Simulation summary

* KGaSe$_2$ (I-42d, #122): PET-MAD-S 1.6 (machine-learned potential) lowest Γ-point phonon frequency excluding acoustic modes (imaginary reported as negative) 49.65 cm-1
* AgAlSe$_2$ (P-4m2, #115): DFT (r2SCAN) lowest Γ-point phonon frequency excluding acoustic modes (imaginary reported as negative) 47.85 cm-1, directionally averaged lattice thermal conductivity κ$_L$ at 300 K 1.757 W m-1 K-1, basal-plane (⊥ c) lattice thermal conductivity at T = 300 K 2.072 W m-1 K-1, isotropic average of the lattice thermal conductivity tensor at 300 K in the absence of isotopic disorder 1.766 W m-1 K-1